First-principles data

According to DFT-r2SCAN, orthorhombic CuIrO$_4$ in #65 has a shear modulus of 86.2 GPa, a Young's modulus of 227 GPa, a Poisson ratio of 0.32, a density of 8.66 g/cm³, a hydrostatic bulk modulus of 206 GPa and a universal anisotropy index of 1.5. According to DFT-r2SCAN, VNi4Pd2 in P1 has a states at the Fermi level per eV per atom of its element (V 3d) of 1.15, a states at the Fermi level per eV per atom of its element (Ni 3d) of 1.04 and a states at the Fermi level per eV per atom of its element (Pd 4d) of 0.49. According to r²SCAN+rVV10, Ca3SbTe in Cmce has an electrons outside the atoms per formula unit of 0.39. According to DFT-r2SCAN, orthorhombic V$_3$Pd in #65 has an absorption of a small sphere in water (400 to 700 nm) of 11 μm²/μm³ and an absorption of a small sphere in water (700 to 1350 nm) of 3.8 μm²/μm³.